BaSbS3 (P21/c), gap: G0W0, wavelength: 589, thickness: 500; G₀W₀@r2SCAN; one-shot GW gap Eg to which the spectrum is adjusted 3.33 eV
LiTaMoO6 (P21/c), gap: G0W0, wavelength: 285, thickness: 500; G₀W₀@r2SCAN; one-shot GW gap Eg to which the spectrum is adjusted 3.65 eV; calculated Eg (G0W0) 3.65 eV
HfSnS3 (No. 62), gap: G0W0, wavelength: 589, thickness: 500; G₀W₀@r2SCAN; one-shot GW gap Eg to which the spectrum is adjusted 2.22 eV
stannous tungstate (No. 14), gap: G0W0, wavelength: 589, thickness: 500; G₀W₀@r2SCAN; one-shot GW gap Eg to which the spectrum is adjusted 3.69 eV; vs measured: SnWO4 (β (cubic), P213): band gap 2.7 eV (direct, approximate)